With HSE06@PBE, we obtain for CdMg<sub>2</sub>O<sub>4</sub>Zn (P4/mmm) a computed smallest direct gap of 3.881 eV.

With MACE-MPA-0 (machine-learned potential), we obtain for Pt2IrIn (P4/mmm) a shear modulus (Hill average) of 70.98 GPa, a Young's modulus (Hill average) of 191.1 GPa, an elastic constant C11 of 273.8 GPa, an elastic constant C12 of 178.7 GPa, an elastic constant C13 of 172.8 GPa and an elastic constant C33 of 268.0 GPa.

With PET-OMat-S (machine-learned potential), we obtain for Na<sub>2</sub>NbO<sub>6</sub>Ta (R3) ((0001)-plane biaxial strain: -0.75%) a lowest optical phonon at the zone centre (negative if imaginary) of 132.3 cm⁻¹.

Calculations on δ-AlHO<sub>2</sub> (Pmn2<sub>1</sub>) with DFT (PBE) yield a lowest optical phonon at the zone centre (negative if imaginary) of 272.9 cm⁻¹, a mean electronic relative permittivity of 3.194 and a long-wavelength refractive index (mean over directions) of 1.787. Measurements on AlHO2 (phase not stated) find a refractive index of 1.624 (at 589 nm).

Calculations on AgNbO3 (Cmcm) with DFT (PBE) (remark: doubtful: it includes the strain energy of another functional's geometry) yield a formation energy of -1.8 eV per atom.

With MACE-MPA-0 (machine-learned potential), we obtain for GeMg<sub>4</sub>O<sub>8</sub>Si (I-4) a volume of 12 Å³ per atom.

With MACE-MPA-0 (machine-learned potential), we obtain for HfV3Se8 (P1) (remark: without LO-TO splitting) a highest zone-center phonon frequency of 217 cm⁻¹.

With GFN1-xTB (tight binding), we obtain for C<sub>4</sub>Si<sub>3</sub>Sn (P3m1) ((0001)-plane biaxial strain: +3%) an energy relative to the unstrained cell of 30.43 meV/atom and a mean in-plane stress, positive in tension of 13.08 GPa.

With DFT (PBEsol), we obtain for Ge<sub>11</sub>Si (Cm) a volume of 23 Å³ per atom.

With SevenNet-0 (machine-learned potential), we obtain for C<sub>6</sub>HfTa<sub>5</sub> (C2/m) a lowest optical phonon at the zone centre (negative if imaginary) of 74.07 cm⁻¹.

Calculations on BInN<sub>2</sub> (P3m1) with DFT (r2SCAN) yield a mean electron effective mass of 0.20 electron masses.

Calculations on CNa<sub>2</sub>SeZn<sub>2</sub> (P4mm) (uniaxial strain ε = +2.4% along [001]) with HSE06@PBE yield a computed smallest direct gap of 1.266 eV.

With MEAM (force field), we obtain for hcp Co (P63/mmc) (-1.6% biaxial strain in the (0001) plane) an energy relative to the unstrained cell of 6.938 meV/atom and a mean in-plane stress, positive in tension of -6.509 GPa.

With PET-OMAD-S (machine-learned potential), we obtain for trigonal Te (P3121) (-2.25% uniaxial strain along [11-20]) an energy relative to the unstrained cell of 1.607 meV/atom and a uniaxial stress, positive in tension of -0.579 GPa.

Calculations on PtFe (R-3m) (-2% biaxial strain in the (0001) plane) with DFT (PBEsol) (remark: not the ground state) yield a lattice constant a of 2.631 Å, a lattice constant c of 26.01 Å, a density of 16.04 g/cm³, a mean distance to the nearest neighbour of 2.548 Å, a shortest distance from Pt to its first shell of neighbours of 2.607 Å and a longest distance from Pt to its first shell of neighbours of 2.891 Å. In experiments on unstrained PtFe (P4/mmm), the density is 15.5 g/cm³ (equiatomic permanent-magnet alloy).

With DFT (PBEsol), we obtain for Co<sub>4</sub>GeSi<sub>3</sub> (R3) (uniaxial strain ε = +2% along [11-20]) a volume of 11 Å³ per atom.